First-principles data

DFT (LDA) predicts that GaAlIn2As2PSb (space group #6) has an energy of mixing ΔE_mix (reference states: GaAl3As2PSb and GaIn3As2PSb, both in space group Pm) of -5.098 meV per atom.